DFT results

Within LDA, V2ON [P4/mmm] is found to have a ρ of 6.504 g cm⁻³, an average distance from each atom to its closest neighbor of 2.028 Å, an O–neighbour distance averaged over the 6 closest atoms of 2.034 Å and a N–neighbour distance averaged over the 6 closest atoms of 2.034 Å.

Within GGA-PBE, NbRuO4 [P21/c] is found to have a ρ of 6.889 g cm⁻³, an average distance from each atom to its closest neighbor of 2.033 Å, a cell length a of 4.990 Å, a b-axis length of 4.982 Å, a unit-cell parameter c of 5.003 Å and a β (conventional cell) of 90.26 degrees.